First-principles data

C₄GeSn₅ (R3m, #160), at a pressure of 20 GPa / SCAN / density of states within about 0.2 eV of the Fermi level: 0.172 states/eV per atom
InAlPAs (P3m1), -2.4% biaxial strain in the (0001) plane, other dimensions held / revPBE+D3(BJ) / energy relative to the unstrained cell: 15.06 meV/atom / mean in-plane stress, positive in tension: -4.484 GPa
GePdPtSi (Pm, #6) / MACE-MPA-0 (machine-learned potential) (remark: without LO-TO splitting) / top optical phonon: 332 cm⁻¹
S₈WZr (P422, #89) / PET-OMat-S (machine-learned potential) / energy of formation: -0.53 eV per atom